DFT results

β-Si$_{3}$N$_{4}$, Ti-C pair (Ti$_\text{Si}$–C$_\text{Si}$), charge +1, C1 symmetry, local vibrational mode: the 2nd highest of 2 by PBEsol at r2SCAN's lattice -> harmonic wavenumber 1274 cm-1
beta-Ga$_{2}$O$_{3}$ (C2/m), vacancy-F pair (V$_\text{Ga}$–F$_\text{O}$), lowest-energy structure taken separately for each charge by DD-r2SCAN (remark: not checked against measurements) -> relaxation volume ΔV$_{rel}$ of the -2 charge state, Fermi energy at the valence band edge -1.0 Å3, Ω$_{rel}$ for q = -2 with E$_{F}$ at the conduction-band minimum -15.4 Å3, dE_f/dε_∥ ((001) biaxial strain, tension positive, charge state -2, E$_{F}$ = E$_{VBM}$) 156 meV/%, strain sensitivity of the charged-state formation energy at the VBM, q = -2, uniaxial tensile stress along [100], signed per unit tensile strain -63 meV/%
gaseous Rh(MeCp)(C2H4), name: (ethylene)(methylcyclopentadienyl)rhodium by binary-encounter-Bethe (BEB) theory on Hartree-Fock orbitals with an ωB97M-V threshold (remark: not checked against measurements; Hartree-Fock's electronic state may differ from DFT's) -> 8 eV total electron ionisation (EI) cross-section 0.327 Å², 10 eV total electron ionisation (EI) cross-section 0.996 Å², 12 eV total electron ionisation (EI) cross-section 2.24 Å², 15 eV total electron ionisation (EI) cross-section 4.64 Å², 20 eV total electron ionisation (EI) cross-section 9.59 Å², 30 eV total electron ionisation (EI) cross-section 17.0 Å²
Mo + Ba system (two neutral atoms in free space), head-on impact, CM-frame energies, lowest electronic state obtained by scalar-relativistic CCSD(T) (remark: not checked against measurements) -> distance of closest approach at 10 eV 1.755 Å, distance of closest approach at 30 eV 1.524 Å, distance of closest approach at 100 eV 1.243 Å, distance of closest approach at 300 eV 0.978 Å, distance of closest approach at 1000 eV 0.714 Å, distance of closest approach at 3000 eV 0.514 Å